Computed values

- orthorhombic HfTaB2 (Amm2): r2SCAN, from the optical spectrum Drude plasma frequency 5.09 eV
- tetragonal LaRhIn5 (P4/mmm), (113) slab: r2SCAN surface energy 0.9 J/m2
- moganite (silica), (20-1) slab: r2SCAN ionization potential 8.4 eV [measured: SiO2 (amorphous): ionisation energy = 9.4 eV]
- trigonal TbFe2Al (P-3m1): r2SCAN volume per atom 17 Å³ per atom
- mu-Ta6Ni7, (01-12) slab: r2SCAN+rVV10 workfunction 4.4 eV
- SrPd2Sb2 (P4/nmm): r2SCAN ρ 7.70 g/cm3, decomposition energy (negative if stable) -26 meV per atom, crystal binding energy relative to isolated atoms 3.85 eV per atom, density of states at the Fermi level 0.41 per eV per atom
- cubic V6CoNi (Pm-3), (211) slab, spin polarization neglected: r2SCAN workfunction 4.2 eV
- MgZnSnO4 (P4122), (001) surface: r2SCAN ionization potential 6.3 eV
- Y2GeP (Cmcm): HSE06 total magnetic moment per atom 0.0 μB per atom
- rhombohedral HgGaSbTe (R3m): r2SCAN with spin-orbit coupling signed inversion gap at the r2SCAN level (positive if normal, negative if inverted) -0.43 eV
- kesterite copper zinc germanium sulfide (I-4): r2SCAN's bands fitted to HSE06's (with spin-orbit coupling) band gap used in the calculation (HSE06 with spin-orbit coupling) 1.91 eV
- Mo3Co2N (P4132), (111) surface: r2SCAN surface energy 2.7 J/m2
- orthorhombic NiMnFeS4 (Imma), (001) slab: r2SCAN surface energy 0.7 J/m2
- rhombohedral YSc(BO3)2 (R-3): r2SCAN low-frequency dielectric constant 13
- Na2MgGeO4 (Pc): HSE06 calculated smallest direct gap 5.24 eV, ρ 3.20 g/cm3, decomposition energy (negative if stable) -14 meV per atom
- chalcopyrite copper aluminum disulfide: r2SCAN+rVV10 lattice thermal conductivity along the most conductive direction at 300 K (BTE, r2SCAN) 7.72 W/mK
- HgCdTeSe (R3m): HSE06+D3 calculated bandgap 0.2 eV
- monoclinic tin niobate (SnNb2O6) (C2/c): r2SCAN Λ_50 at 300 K (phonon BTE, r2SCAN) 13.6 nm, r2SCAN-BTE orientationally averaged lattice thermal conductivity at 300 K in the isotopically pure limit 2.48 W/mK, Γ_4ph/Γ_total of heat-carrying phonons at 300 K (r2SCAN, BTE) 14.6 %
- tetragonal HfMn3Pd12 (P4/mmm), (101) slab: r2SCAN surface energy 1.9 J/m2
- monoclinic Ba2La2O5 (P2_1/c), (10-2) slab: r2SCAN surface energy 0.8 J/m2
- GaBi2Te (P4/mmm): r2SCAN+rVV10 total magnetic moment per atom 0.0 μB per atom
- orthorhombic calcium azide (Ca(N3)2) (Fddd): HSE06, on the structure from r2SCANh ε_∞ (HSE06) 2.93
- orthorhombic Y4Zn3Ga (Pmm2): r2SCAN v_F (rms) 3.72 10⁵ m/s, ħω_p,a 4.55 eV, ħω_p,b 3.17 eV, unscreened plasma frequency along c 1.95 eV
- hexagonal Ti2PdC (P6_3/mmc): r2SCAN ρ 6.80 g/cm3, decomposition energy (negative if stable) 46 meV per atom, crystal binding energy relative to isolated atoms 6.03 eV per atom, density of states at the Fermi level 0.84 per eV per atom